Computed values

Task: estimate the PET-OMat-S (machine-learned potential) result for CrFe2Ni5 (space group I4/mmm).
Answer: volume per atom 11.2 Å^3/atom

Q: What does DFT-HSE06 give for elpasolite-type FeLiK₂F₆?
A: The calculated maximum bandgap in the neighbourhood of the Fermi energy is 4.995 eV, the calculated E_LUMO − E_HOMO is 4.995 eV and the maximum atom-resolved spin moment is 4.333 μ_B.

Task: estimate the DFT-PBEsol result for Sn₂Zn₂CaSr (space group #12).
Answer: DOS within ~0.4 eV of E_F 0.259 states/eV per atom

Task: estimate the r2SCAN-L result for Ta substituting for Zr (12-fold site) in Zr5Te4 (space group I4/m) (4% Ta).
Answer: DOS within ~0.4 eV of E_F 0.642 states/eV per atom